Simulation summary

Crystal & Symmetry & Theory & Result \\
\hline
CsKP3 & Fmmm, no. 69 & r²SCAN & electron band mass 0.72 mₑ \\
tungsten diarsenide (WAs2) & C2/m, no. 12 & r2SCAN+rVV10 & magnetic moment per atom 0.00 μ_B/atom \\